DFT results

Within r2SCAN, Sc$_3$AlO (Pm-3m) is found to have a modulus of rigidity (G) of 70 GPa and a Young's modulus (Y) of 174 GPa.
Cr$_2$VTe$_4$ (C2/m) was studied in r2SCAN, where its atomic volume equals 25.1 Å³ per atom.